First-principles data

InMg$_2$PN$_4$ (Pmn2$_1$, no. 31) by SCAN0 => calculated band gap E$_g$ 4.2 eV
Au$_3$Lu, slab cut parallel to the (100) plane, thickness ~7 Å, Cu replacing the outermost Au atoms by HSE => calculated band gap E$_g$ 0.0 eV
GaPt$_3$Fe (C2/c, no. 15), (010) slab, thickness t = 14.5 Å by HSE => calculated band gap E$_g$ 0.0 eV
Sn$_4$Pb$_2$S$_3$Se$_3$ (P2/m, no. 10), (110) slab, thickness t = 10.8 Å by GGA-PBEsol => calculated band gap E$_g$ 0.3 eV
PdTaTiHf (P4mm, no. 99), (110) slab, thickness t = 6.8 Å by HISS => calculated band gap E$_g$ 0.0 eV
SrBa$_2$B$_2$O$_6$ (C2/m, no. 12) by HSE => calculated band gap E$_g$ 5.3 eV
BiLuO$_3$ (R3c, no. 161) by HISS => calculated band gap E$_g$ 5.0 eV
MoSi2-type Al$_2$Os, (110) slab, thickness t = 8.9 Å by HSE12 => calculated band gap E$_g$ 0.0 eV
BeZnTe2 (P3m1), (11-20) surface, 6.2 Å film by HSE => calculated band gap E$_g$ 2.5 eV
Zn$_2$ZrY (P4/mmm, no. 123), (110) slab, thickness t = 9.6 Å by HISS => calculated band gap E$_g$ 0.0 eV
Ni$_2$PtRh (P4mm, no. 99), (110) slab, thickness t = 5.7 Å by vdW-DF2 => calculated band gap E$_g$ 0.0 eV
Bi$_3$SnIn$_4$Au$_4$ (Pm, no. 6) by r²SCAN => calculated band gap E$_g$ 0.0 eV